Simulation summary

SrCaSb (I4/mmm) by PET-MAD-S 1.6 (machine-learned potential) => elastic stiffness constant C<sub>44</sub> 24.82 GPa, ν (Hill average) 0.205, speed of sound (longitudinal, polycrystalline) 4.204 km s⁻¹, polycrystalline transverse sound velocity 2.561 km s⁻¹, Debye temperature derived from elastic moduli 259.6 K
Hf3ZrFe8 (R3m) by PET-OMat-S (machine-learned potential) => elastic stiffness constant C<sub>44</sub> 61.03 GPa, ν (Hill average) 0.259, speed of sound (longitudinal, polycrystalline) 4.363 km s⁻¹, polycrystalline transverse sound velocity 2.488 km s⁻¹, Debye temperature derived from elastic moduli 340.8 K
rhombohedral In<sub>4</sub>BSb<sub>2</sub>As<sub>3</sub> (#160) by PET-OMAD-S (machine-learned potential) => elastic stiffness constant C<sub>44</sub> 20.69 GPa, ν (Hill average) 0.354, Vickers hardness (empirical model) 2.518 GPa, speed of sound (longitudinal, polycrystalline) 3.628 km s⁻¹, polycrystalline transverse sound velocity 1.723 km s⁻¹, Debye temperature derived from elastic moduli 190.6 K
RhGa2 (Fm-3m) by LDA => elastic stiffness constant C<sub>44</sub> 27.86 GPa, ν (Hill average) 0.421, speed of sound (longitudinal, polycrystalline) 4.522 km s⁻¹, polycrystalline transverse sound velocity 1.666 km s⁻¹, Debye temperature derived from elastic moduli 222.1 K
Ti3WCoAl5 (P4mm) by EAM (force field) (remark: doubtful: it relaxed to a cell whose proportions differ from the given one's by over 8%) => elastic stiffness constant C<sub>44</sub> 35.30 GPa, ν (Hill average) 0.346, speed of sound (longitudinal, polycrystalline) 4.946 km s⁻¹, polycrystalline transverse sound velocity 2.402 km s⁻¹, Debye temperature derived from elastic moduli 314.6 K
tetragonal Sc<sub>5</sub>SiS<sub>4</sub> (#87) by PET-OMAD-S (machine-learned potential) => elastic stiffness constant C<sub>44</sub> 36.60 GPa, ν (Hill average) 0.261, speed of sound (longitudinal, polycrystalline) 6.944 km s⁻¹, polycrystalline transverse sound velocity 3.949 km s⁻¹, Debye temperature derived from elastic moduli 501.9 K
tetragonal DyIrInGa<sub>4</sub> (#123) by SevenNet-l3i5 (machine-learned potential) => elastic stiffness constant C<sub>44</sub> 24.45 GPa, ν (Hill average) 0.375, speed of sound (longitudinal, polycrystalline) 3.776 km s⁻¹, polycrystalline transverse sound velocity 1.687 km s⁻¹, Debye temperature derived from elastic moduli 211.1 K
RbNa2Ag3P2 (R-3m) by PET-OMAD-S (machine-learned potential) => elastic stiffness constant C<sub>44</sub> 19.04 GPa, ν (Hill average) 0.297, speed of sound (longitudinal, polycrystalline) 3.396 km s⁻¹, polycrystalline transverse sound velocity 1.824 km s⁻¹, Debye temperature derived from elastic moduli 213.1 K
rhombohedral MoFeCo<sub>4</sub>Al<sub>2</sub> (#166) by MACE-MPA-0 (machine-learned potential) => elastic stiffness constant C<sub>44</sub> 56.08 GPa, ν (Hill average) 0.377, speed of sound (longitudinal, polycrystalline) 6.406 km s⁻¹, polycrystalline transverse sound velocity 2.846 km s⁻¹, Debye temperature derived from elastic moduli 416.8 K
tetragonal EuNiPb<sub>3</sub> (#107) by PET-OMat-S (machine-learned potential) => elastic stiffness constant C<sub>44</sub> 2.28 GPa, ν (Hill average) 0.420
rhombohedral PdCo<sub>3</sub>GeSi<sub>3</sub> (#146) by PET-OMat-S (machine-learned potential) => elastic stiffness constant C<sub>44</sub> 70.10 GPa, ν (Hill average) 0.325, speed of sound (longitudinal, polycrystalline) 6.069 km s⁻¹, polycrystalline transverse sound velocity 3.090 km s⁻¹, Debye temperature derived from elastic moduli 449.0 K
tetragonal Ag<sub>5</sub>Ni<sub>4</sub> (#139) by PET-OMat-S (machine-learned potential) => elastic stiffness constant C<sub>44</sub> 51.78 GPa, ν (Hill average) 0.361, speed of sound (longitudinal, polycrystalline) 4.042 km s⁻¹, polycrystalline transverse sound velocity 1.885 km s⁻¹, Debye temperature derived from elastic moduli 258.4 K